Simulation summary

Mg4H7F (space group #38) (uniaxially strained by -0.5% along [010]) was studied in HSE06@PBE, where its theoretical bandgap equals 5.11 eV.

In experiments on In2Ge2O7 (C2/m), the band gap is 4.43 eV. monoclinic In2Ge2O7 was studied in GW (G0W0 from PBE), where its theoretical bandgap equals 3.23 eV.

Within GW (G0W0 from PBE), α-SeBr is found to have a theoretical bandgap of 1.60 eV.

Li2SnMoO6 (space group R-3) was studied in PBEsol+U, where its theoretical bandgap equals 2.12 eV.

ordered Hf0.5Ti0.5S2 (space group #65) (+4.5% (001) biaxial strain) was studied in HSE06 hybrid DFT, where its theoretical bandgap equals 0.76 eV.

Within HSE06@PBE, Ga3InY2N6 (space group #157) (-1% (0001) biaxial strain) is found to have a theoretical bandgap of 2.11 eV.

NbTaMgO6 (space group #113) (uniaxially strained by -0.8% along [001]) was studied in r2SCAN meta-GGA, where its theoretical bandgap equals 2.85 eV.

BeZnSeTe (space group #156) was studied in HSE06 hybrid DFT, where its theoretical bandgap equals 2.27 eV.

Within BLYP, Cd2AsI (space group #166) is found to have a theoretical bandgap of 0.00 eV.

Y3Sc2InN6 (space group Pm) (+3.6% shear strain between [100] and [010]) was studied in DFT (PBEsol), where its theoretical bandgap equals 0.45 eV.

Within DFT (PBE), Sr2NCl (space group R-3m) is found to have a theoretical bandgap of 1.92 eV.

Experiment gives HfO2 (phase not stated) a band gap of 5.68 eV. Within GW (G0W0 from PBE), tetragonal HfO2 is found to have a theoretical bandgap of 6.35 eV.

In experiments on unstrained Ge2Sb2Te5 (hexagonal), the optical gap is 0.5 eV (indirect, r = 2, approximate, Tauc plot). Within DFT (PBE), Ge2Sb2Te5 (space group #8) (uniaxially strained by +1.5% along [001]) is found to have a theoretical bandgap of 0.00 eV.

Li2TaNbO6 (space group R-3) was studied in HSE06@PBE, where its theoretical bandgap equals 4.82 eV.

In2Ag9Au (space group #65) (uniaxially strained by -0.8% along [100]) was studied in DFT (PBEsol), where its theoretical bandgap equals 0.00 eV.

Within DFT (PBE), SnPbSrBaO6 (space group #156) is found to have a theoretical bandgap of 1.61 eV.